First-principles data

Y adatom on a freestanding 2H-WS2 monolayer
functional: r2SCAN+rVV10
remark: the carrier is lower when delocalised; the same atoms are lower as another defect; such values missed their lab check
acceptor level (-1/0) above E_v: 2.43 eV
acceptor level (-1/0) below E_c: -0.45 eV
Fermi-level position of the 0/-1 charge-state transition, with the vacuum level as zero: -3.53 eV

bare (111) surface of Cu2O, ordered monolayer of the phosphonic acid C12H24F3O3P (R-PO(OH)2 → RPO3H* + H*, R = 12,12,12-trifluorododecyl, H* on a surface anion), molecules packed at 3.23 per nm², 1 to a cell
functional: rev-vdW-DF2
remark: a non-stoichiometric surface may be more stable; includes a rearrangement of the surface
tail gauche bond count: 0 per cell
average number of molecule–surface bonds: 1 per molecule
adsorbate–substrate bond distance r(O–Cu): 1.85 Å

gas-phase ion-pair formation e⁻ + MoO2(NEt2) → MoO(NEt2)⁺ (rearranged) + O⁻ + e⁻
functional: r2SCAN-D4//ωB97X-D3(BJ)
remark: not checked against measurements
thermochemical onset at 0 K: 12.08 eV

amorphous TiO2 with 4.1×10¹⁴ OH/cm², reaction HfCp2Cl2 → Hf(C5H5)2Cl* + Cl* (HfCp2Cl2 = dichlorobis(cyclopentadienyl)hafnium), cell footprint 1.46 nm²
functional: ωB97M-V//r2SCAN+rVV10
remark: r2SCAN+rVV10 missed its lab check on barriers; one patch of a glass that a learned potential made
E_TS − E_IS, with the adsorbed state as initial state (IS): 0.12 eV
transition-state energy referenced to the reactants at infinite separation: -1.40 eV

a-Ga2O3, Ga atom (bonded to 4 O; 3.28 Å from the defect) at an O vacancy holding one H (charge +1; as H on metal; the missing O was bonded to 3 Ga; nearest metals Ga at 1.8 Å, Ga at 1.8 Å, Ga at 2.6 Å, Ga at 3.1 Å and Ga at 3.4 Å)
functional: HSE06 on r2SCAN geometries
remark: such values missed their lab check; a learned potential made the glass
NQCC C_Q for Ga-71: 23.2 MHz

hydroxylated monoclinic HfO2(-111), with 2.3 terminal OH and 2.3 bridging OH per nm², Br atom (bonded to Hf, and to Hf of the surface; one of 3 alike) of intact adsorbed HfBr4, coverage 0.76 per nm²
functional: PBEsol ΔSCF on r2SCAN+rVV10 geometries
remark: not checked against measurements; at best metastable, as a reacted form is lower; a bond of the surface opens
Br 3d5/2 binding energy shift relative to Br bonded to Hf in gas-phase HfBr4: -2.21 eV

gaseous MoH(O)(SiH3O)I2
functional: ωB97X-D3(BJ)
molecular dipole moment: 2.23 D

gas-phase dissociative ionization e⁻ + Ni(CO)2(CNMe) → Ni(CO)2⁺ + CNMe + 2 e⁻, CNMe: methyl isocyanide
functional: r2SCAN-D4//ωB97X-D3(BJ)
remark: not checked against measurements; the double hybrid and the other functionals disagree
thermochemical onset at 0 K: 10.16 eV

alpha-Al2O3 [R-3c], Cl on O's site next to interstitial H, charge +1, spin 1/2, about C1 symmetry, nucleus: Al with 5 O at 1.78 to 2.04 Å, 1 H at 1.83 Å and 1 Cl at 2.26 Å, 1.83 Å from the atom with the most spin
functional: DD-PBE0 on HSE06 geometries
remark: this charge is never the stable one
aluminum-27 nuclear quadrupole coupling eQV_zz/h: -4.65 MHz
N↑ − N↓ in the atom's Voronoi cell: 0.009 electrons

AlN:Y (16.7 cat%), layered hexagonal structure with the layers fixed flat, ε_xx = ε_yy = -2% referred to the wurtzite phase's (0001) plane, one SQS realization, Al40Y8N48
functional: PBEsol
remark: not checked against measurements
cell length a: 3.166 Å
unit-cell dimension along the c axis: 4.812 Å

4H-SiC, substitutional chlorine on the carbon site next to a silicon antisite on the carbon site (ClC–SiC), 4H polytype, charge +1, Cs symmetry, local vibrational mode: the 3rd highest of 3, mainly a stretch of Si-Si, in a phonon gap
functional: HSE06 at r2SCAN's lattice
remark: its lab check passed, but had no case like this; the structure may be metastable in r2SCAN
ω_harm: 642 cm^-1

amorphous 2:1:1 indium-gallium-zinc oxide, O atom (bonded to 1 In and 2 Ga at 1.83 to 2.12 Å), defect-free quenched configuration #4
functional: HSE06 on r2SCAN geometries
remark: such values missed their lab check; a learned potential made the glass
¹⁷O NMR quadrupolar coupling parameter C_Q: 4.10 MHz